Y2Pt2Sn (space group P4/mbm); r2SCAN meta-GGA; cell volume per atom: 22.0 Å3/atom
Ba2Au3Sn4Bi (space group P-4m2), neutral Ba vacancy, 30-atom cell, from the pure elements; DFT (PBEsol); defect formation energy: 2.05 eV
n = 2 Ruddlesden–Popper Sr3Ti2O7, substitutional Ga impurity at the Ti site, 1 in 8; N12 (remark: doubtful: the moment doesn't fit the electron count, so bands are partly filled on this k-mesh); cell spin magnetic moment: 0.794 μB; largest local magnetic moment (spin contribution): 0.091 μB
BiIn3Sb2Te9 (space group P1), neutral Bi on the In site (site 1 of 3), 30-atom cell, from the pure elements; r²SCAN+D3(BJ); defect formation energy: 0.36 eV
LiBeAs (space group P6_3mc); HSE06 hybrid DFT; length of lattice vector a: 3.845 Å; unit-cell edge length c: 6.205 Å; crystal density: 3.798 g/cm³; nearest-neighbor distance averaged over all atoms: 2.376 Å; minimum distance between any two atoms: 2.323 Å [experimental value: LiBeAs (ZrSiS type, P4/nmm): density 3.41 g/cm³ (single crystal)]
La8Rh5Ag (space group I-4), substitutional Ir impurity at the Rh site (site 2 of 2), 1 in 10; r²SCAN+SOC (remark: doubtful: it includes the strain energy of another functional's geometry); substitutional energy: -0.05 eV
Rb2Sn2O3 (space group R-3m), neutral Sn vacancy, 28-atom cell; DFT-LDA; theoretical maximum gap around the Fermi energy: 1.756 eV; theoretical occupied-unoccupied gap: 0.000 eV
Ca2HfIr3 (space group P6_3/mmc), neutral Hf-site vacancy, 36-atom cell, from the pure elements; r²SCAN+SOC (remark: doubtful: it includes the strain energy of another functional's geometry); defect formation energy: 3.59 eV
CrMoCN (space group P3m1), (11-20) facet, 8.3 Å film; r²SCAN+rVV10 (remark: doubtful: it includes the strain energy of another functional's geometry); surface energy σ: 2.89 J/m^2
CuTeSe (space group P2_13); HSE06 hybrid DFT (remark: doubtful: it includes the strain energy of another functional's geometry); ΔEf: -0.04 eV atom⁻¹
Sc4GeN3 (space group P6_3/mmc), substitutional Pb impurity at the Ge site, 1 in 6; v2-sregTM; density of states within about 0.4 eV of the Fermi energy: 0.196 states/eV per atom
SrMoO4 (space group I41/amd); DFT (PBEsol); theoretical energy band gap: 3.91 eV
ScTi2Al4 (space group I4/mmm), neutral Al on the Ti site, 28-atom cell, from the pure elements; vdW-DF2 (remark: doubtful: it includes the strain energy of another functional's geometry); defect formation energy: 0.41 eV
CaScSe2, (100) slab, about 8 Å thick ({110} on the underlying cubic axes), with Mg for the outermost Ca; HSE06 hybrid DFT; WF: 3.46 eV
ordered Ga0.4Al0.6P0.6Sb0.4 (space group Imm2), (010) facet, 10.1 Å film; TASK; electron affinity χ: 4.07 eV
C15 TaV2 (space group Fd-3m), Sc substituting for V, 1 in 16; HSE06 hybrid DFT (remark: doubtful: it includes the strain energy of another functional's geometry); substitutional energy: 2.58 eV
Y3Cu2Zn4, (001) film, about 8 Å thick (on the ordered crystal's own axes); DFT (PBEsol); length of lattice vector a: 4.322 Å; b-axis length: 10.28 Å; nearest-neighbor distance averaged over all atoms: 2.638 Å; thickness d from the bottommost to the topmost atom: 5.577 Å
CaGa3Al (space group I4mm); AM05; density of states within about 0.4 eV of the Fermi energy: 0.239 states/eV per atom
ordered Hf1.25Zr0.75N (space group Cm); r2SCAN meta-GGA; average nearest-neighbor distance around Hf (CN = 3): 2.249 Å; average nearest-neighbor distance around Zr (CN = 3): 2.296 Å
Sc6In2O (space group Fm-3m), substitutional Cd impurity at the In site, 1 in 8; r2SCAN meta-GGA; density of states within about 0.4 eV of the Fermi energy: 1.007 states/eV per atom
Sc4CSeS (space group Imma); mTASK; density of states within about 0.4 eV of the Fermi energy: 0.433 states/eV per atom
Ca2MgNi4Sb3 (space group P-4m2), neutral Mg self-interstitial, 30-atom cell, from the pure elements; HSE06 hybrid DFT (remark: doubtful: it includes the strain energy of another functional's geometry); defect formation energy: 1.74 eV
Zr4CoNi (space group I422), neutral Zr-site vacancy, 24-atom cell; HSE12s; density of states within about 0.4 eV of the Fermi energy: 0.890 states/eV per atom
Y8BTe4S3 (space group R-3m); DFT (PBEsol); density of states within about 0.4 eV of the Fermi energy: 0.328 states/eV per atom